{"formula": "MgCN2", "sg": "R-3m", "case": "(01-12) surface, sites: 1", "xc": "the study of adsorption in the RPA (on RPBE's orbitals and r²SCAN's structures)", "H adsorption energy (RPA) [eV]": 1.83}
{"formula": "W4Mo5 (110)", "sg": "I4/mmm", "case": "sites: 1", "xc": "RPA, on RPBE's structures", "H adsorption energy (RPA) [eV]": -0.75, "OH adsorption energy E_ads calculated within the random-phase approximation (RPA) [eV]": -1.30, "adsorption energy difference (H minus OH) in the random phase approximation [eV]": 0.55}
{"formula": "ZrGeSb", "sg": "P4/nmm", "case": "(001) surface, sites: 1", "xc": "RPA, on RPBE's structures", "H adsorption energy (RPA) [eV]": -0.04, "Cl adsorption energy (RPA) [eV]": -0.58, "E_ads(H) − E_ads(Cl) (RPA) [eV]": 0.54}
{"formula": "LaPdCu (0001)", "sg": "P-62m", "xc": "RPA, on RPBE's structures", "H adsorption energy (RPA) [eV]": -0.86, "CO adsorption energy E_ads calculated within the random-phase approximation (RPA) [eV]": -1.59, "adsorption energy difference (H minus CO) in the random phase approximation [eV]": 0.74}
{"formula": "YRh2Ge2 (001)", "sg": "I4/mmm", "case": "sites: 1", "xc": "RPA, on RPBE's structures", "H adsorption energy (RPA) [eV]": -0.10, "CO adsorption energy E_ads calculated within the random-phase approximation (RPA) [eV]": -0.70, "adsorption energy difference (H minus CO) in the random phase approximation [eV]": 0.59}
{"formula": "Pd3AuBi8 (10-11)", "sg": "R-3", "xc": "RPA, on RPBE's structures", "H adsorption energy (RPA) [eV]": 0.47, "CO adsorption energy E_ads calculated within the random-phase approximation (RPA) [eV]": -0.14, "adsorption energy difference (H minus CO) in the random phase approximation [eV]": 0.61}
{"formula": "Pd2Pt (0001)", "sg": "P-3m1", "xc": "RPA, on RPBE's structures", "H adsorption energy (RPA) [eV]": -0.47, "CO adsorption energy E_ads calculated within the random-phase approximation (RPA) [eV]": -1.33, "adsorption energy difference (H minus CO) in the random phase approximation [eV]": 0.86}
{"formula": "HfCuGeAs (001)", "sg": "P4/nmm", "case": "sites: 1", "xc": "RPA, on RPBE's structures", "H adsorption energy (RPA) [eV]": -0.42}
{"formula": "PdThTe2", "sg": "P3m1", "case": "(11-20) surface", "xc": "RPA, on RPBE's structures", "H adsorption energy (RPA) [eV]": 0.28}
{"formula": "corundum-type titanium(III) oxide (01-12)", "case": "sites: 1", "xc": "RPA, on RPBE's structures", "H adsorption energy (RPA) [eV]": 0.19}
{"formula": "ScNb3C4 (201)", "sg": "Cmmm", "case": "sites: 1", "xc": "RPA, on RPBE's structures", "H adsorption energy (RPA) [eV]": -0.13, "OH adsorption energy E_ads calculated within the random-phase approximation (RPA) [eV]": -0.05, "adsorption energy difference (H minus OH) in the random phase approximation [eV]": -0.08}
{"formula": "Cu (copper)", "sg": "Fm-3m", "case": "(111) surface, sites: 1", "xc": "RPA, on RPBE's structures", "remark": "relaxed again to a volume 10% larger than its try's", "H adsorption energy (RPA) [eV]": -0.29, "Cl adsorption energy (RPA) [eV]": -1.18, "E_ads(H) − E_ads(Cl) (RPA) [eV]": 0.89}